DFT results

At the DFT (r2SCAN) level, the (110) surface of Mg4Ag5Bi (P4/mmm) (7.1 Å film) shows a density of states within about 0.2 eV of the Fermi level of 0.350 states/eV per atom. According to DFT (LDA), ordered Zr0.5Ti0.5MoGe (Pmn2_1) (remark: doubtful: it includes the strain energy of another functional's geometry) has an energy of mixing from ZrMoGe and TiMoGe in the Pnma structure of 13.22 meV/atom. According to BLYP, Au2 Bi1 In1 (Cm) has a density of states within about 0.4 eV of the Fermi level of 0.366 states/eV per atom. At the r2SCAN+D3(BJ)-ATM level, the (110) surface of HfAg4Zn5 (P4/mmm) (8.7 Å film) shows a work function of 4.4 eV. According to DFT-PBEsol, Ru2Ni3Cu2 (R-3m) (remark: without LO-TO splitting) has a highest zone-center phonon frequency of 292 cm⁻¹. At the r2SCAN+rVV10 level, a (001)-oriented Fe1 Pd1 Sb4 surface (P2_1/c) (t_film = 12.8 Å) shows a density of states within about 0.2 eV of the Fermi level of 0.470 states/eV per atom. At the DFT-PBEsol level, the (100) surface of TaMoSi (Pnma) (3.4 Å film) shows a calculated band gap of 0.0 eV. At the HSE03 level, a (100)-oriented F2 Fe1 surface (C2/m) (t_film = 7.7 Å) (remark: not the ground state; doubtful: it includes the strain energy of another functional's geometry) shows a surface energy of 0.4 J/m². At the DFT-PBEsol level, a zirconium-for-hafnium substitution (Zr_Hf) in Cu1 Fe1 Ga2 Hf2 Ir2 (P-4m2) (x_Zr = 12.5%) shows a lattice constant a of 4.297 Å, a lattice constant c of 6.395 Å, a mean distance from the doped site to its 8 nearest neighbours of 2.692 Å and a change in volume per atom of 0.274 %. According to DFT-PBEsol, Hf5MnRh4 (P4/mmm) (remark: doubtful) has a density of states within about 0.2 eV of the Fermi level of 0.744 states/eV per atom. At the hybrid DFT (HSE06) level, a (100)-oriented In1 P1 Sr1 surface (Pnma) (t_film = 3.7 Å) shows a calculated smallest direct gap of 0.893 eV. At the r2SCAN+rVV10 level, a (100)-oriented As1 Ge1 Ru2 Sr1 surface (I4mm) (t_film = 4.2 Å) shows a density of states within about 0.2 eV of the Fermi level of 0.975 states/eV per atom.